{"formula": "gaseous Zn(acac)", "case": "name: (acetylacetonato)zinc", "xc": "ωB97M-V//ωB97X-D3(BJ)", "Zn 4s character of the orbital vacated on vertical ionization [%]": 70, "O 2p character of the orbital vacated on vertical ionization [%]": 10, "O 2s character of the orbital vacated on vertical ionization [%]": 4, "contribution from outside the free atoms' occupied shells to the orbital emptied by vertical ionisation [%]": 14, "root-mean-square radius of the orbital emptied on vertical ionisation [Å]": 1.7}
{"formula": "MgO", "sg": "Fm-3m", "case": "vacancy of Mg next to interstitial H, charge -1", "xc": "r²SCAN", "atoms-in-molecules (AIM) charge of one magnesium atom 4.3 Å from the defect's center [e]": 1.66, "atoms-in-molecules (AIM) charge of one magnesium atom 4.7 Å from the defect's center [e]": 1.66}